Simulation summary

Q: What does r2SCAN give for an O atom (bonded to 2 In, 1 Ga and 1 Zn; 2.83 Å from the defect) at interstitial H (charge +1; as a hydroxyl; nearest metals Zn at 2.5 Å, In at 2.6 Å, Ga at 2.6 Å, Zn at 2.6 Å and Zn at 2.8 Å) in low-density a-InGaZnO4 (ρ = 4.75 g/cm³) (remark: not checked against measurements; a learned potential made the glass; includes a lasting rearrangement of the glass; without the cell's charged background, about 0.2 eV higher per unit of positive charge; with the core hole its sign may differ)?
A: The initial-state O 1s core-level shift (CLS) from the mean O binding energy in the defect-free film is 0.45 eV and the initial-state ΔBE(O 1s) vs. the same atom without the defect is -0.41 eV.